DFT-r2SCAN gives Ca2GeO4 (Pbam, no. 55) an electron effective mass m* of 0.40 m₀.